Within rev-vdW-DF2//r²SCAN+rVV10, the etch step Cl2(g) → Cl (on 1 O and 1 Ti) + Cl (on 1 Ti), with the surface's Ti-O parted (Cl2 breaking its Cl-Cl bond) on bare anatase TiO2 (001) slab (periodic surface cell, 1.28 nm² in area) (remark: not checked against measurements; a higher saddle may lie on the way; a lower path may exist; the saddle covers only a later part of the step; the saddle covers only part of the step; the surface is metastable, as it has a lower form) is found to have a backward reaction barrier of 0.23 eV.

The reaction AlMe3 → AlMe2* + Me* (dissociative adsorption) on bare, siloxane-bridged (0001) surface of α-quartz SiO2 (simulation box cross-sectional area: 1.44 nm2) was studied in HSE06-D3(BJ)//r²SCAN+rVV10 with a ωB97M-V cluster correction (remark: r2SCAN+rVV10 missed its lab check on barriers; another bond may react more easily; may be largely strain), where its ΔE‡_rev equals 0.04 eV.

The etch step (*Ge)3GeBr + H(g) → (*Ge)2GeHBr + *Ge• (H• breaking the Ge-Ge back bond) on Br-covered Ge(111) with one adatom bound to each topmost Ge (simulation box with 1.25 nm² in-plane area) was studied in HSE06-D3(BJ)//r²SCAN+rVV10 (remark: this method missed its lab check on barriers; a lower path may exist; for an etchant aimed at that atom, though a free one may go elsewhere; its electronic state is in doubt; semilocal DFT tends to lower or remove radicals' barriers; the saddle may be that of another motion), where its ΔE‡_rev equals 0.76 eV.

The etch step *HfF4 + HF(g) → *HfF4-F + H (on 1 O), where F is shared with Hf (HF splitting its H-F bond) on non-crystalline HfO2 with 6.7 F atoms per square nanometre (one Hf at the site coordinated before the step to O at 1.96, 2.03 and 2.03 Å and F at 2.16, 2.18, 2.25 and 2.43 Å, 1.19 nm² simulation cell) was studied in HSE06-D3(BJ)//r²SCAN+rVV10 (remark: not checked against measurements; a barrierless path may exist; a higher saddle may lie on the way; one patch of a glass that a learned potential made; one site of one small amorphous model; other bonds change too; the product isn't quite the equation's; the saddle covers only a later part of the step; the saddle covers only part of the step; the surface is metastable, as it has a lower form), where its backward reaction barrier equals 0.09 eV.

Within RPBE//r²SCAN+rVV10, the etch step (*Ge)2(*GeCl)SiCl + Cl(g) → (*Ge)(*GeCl)SiCl2 + *Ge• (Cl• breaking the Si-Ge back bond, from the Si side) on Si0.5Ge0.5(100)-(2×1) with one Cl per dimer atom (site with one Si atom initially bonded to one Cl (2.04 Å) and three Ge (2.38, 2.39, 2.46 Å), 1.22 nm² surface cell) (remark: r2SCAN+rVV10 missed its lab check on barriers; a structure isn't fully relaxed; its electronic state is in doubt; one random arrangement of the alloy; semilocal DFT tends to lower or remove radicals' barriers; the saddle may be that of another motion) is found to have a backward reaction barrier of 0.99 eV.

Within ωB97M-V//r²SCAN+rVV10, the etch step *ZnCl + HCl(g) → *ZnCl-Cl + H (on 1 S) (HCl splitting its H-Cl bond; once the site has reacted with 1 HCl) on bare zinc-blende ZnS(110) (periodic surface cell, 1.22 nm² in area) (remark: not checked against measurements; a barrierless path may exist; a higher saddle may lie on the way; the saddle covers only a later part of the step; the saddle covers only part of the step) is found to have a backward reaction barrier of 0.17 eV.

Within r²SCAN+rVV10, the etch step Cl(g) → Cl (on its neighbour Si), with the surface's C-Si (the named bond) parted (the first reaction of Cl• near the C-Si dimer bond of (*Si)2(*SiCl)CCl; C in place of the reacting Si atom) on Si(100)-(2×1):Cl with one Cl on each dimer atom (periodic surface cell, 1.18 nm² in area) (remark: this method missed its lab check on barriers; another bond may react more easily; its electronic state is in doubt; semilocal DFT tends to lower or remove radicals' barriers; the etchant has already bound at the start; the saddle covers only part of the step; the saddle may be that of another motion) is found to have a backward reaction barrier of 2.12 eV.

The reaction MoOCl4 → MoOCl3* + Cl* (dissociative adsorption) on clean Pt(111) (slab model with a 1.07 nm² lateral cell) was studied in r²SCAN+rVV10 (remark: this method missed its lab check on barriers; a barrierless path may exist; a higher saddle may lie on the way; its electronic state is in doubt; the path was followed in a higher electronic state; the saddle covers only a later part of the step; the saddle covers only part of the step), where its backward reaction barrier equals 0.33 eV.

near-interface Ge dangling bond (back bonds: 2 Ge, 1 O) in Al2O3 on Ge(001) (0.3 Å into the Ge from interface 2, the lower (001) face of Ge against Al2O3, total charge 0, reaction: Ge-H + HF → Ge-F + H2) was studied in r2SCAN (remark: one path at one site in one model; the products have a lower arrangement; not checked against measurements), where its activation energy for the reverse reaction, Ea,r equals 0.63 eV.